Simulation summary

* Sr₈AsP₅ [I-4, #82]: r2SCAN+rVV10 bulk modulus 44 GPa
* CuFeCr₄Se₈ [F-43m, #216]: r2SCAN meta-GGA bulk modulus 78 GPa
* Ba₂TbSbO₆ [Fm-3m, #225]: r2SCAN meta-GGA bulk modulus 145 GPa
* Zr2Zn [I4/mmm]: r2SCAN meta-GGA bulk modulus 104 GPa
* Y4Bi2PTe [P2/m]: r2SCAN+rVV10 bulk modulus 69 GPa
* Ti₂MnCo [Fm-3m, #225]: r2SCAN meta-GGA bulk modulus 186 GPa
* ScMgAuGa [F-43m, #216]: r2SCAN meta-GGA bulk modulus 90 GPa
* K₂LaAcTe₄ [P2/m, #10]: r2SCAN+rVV10 bulk modulus 28 GPa
* La₂Pd₂Al [C2/c, #15]: r2SCAN meta-GGA bulk modulus 80 GPa
* Sr₂Ca₂Sb₂O [I4/mmm, #139]: r2SCAN+rVV10 bulk modulus 51 GPa
* Al₂CrS₄ [I-4, #82]: r2SCAN meta-GGA bulk modulus 44 GPa
* BiOF [Pnma, #62]: r2SCAN+rVV10 bulk modulus 79 GPa
* Cs₂LiAl₃F₁₂ [R-3m, #166]: r2SCAN meta-GGA bulk modulus 58 GPa
* Mg₂Ga₂Se₄S [P-3m1, #164]: r2SCAN+rVV10 bulk modulus 41 GPa
* eta2-CuAl [C2/m, #12]: r2SCAN meta-GGA bulk modulus 127 GPa
* Hf₄Ge₂CN [P-3m1, #164]: r2SCAN meta-GGA bulk modulus 173 GPa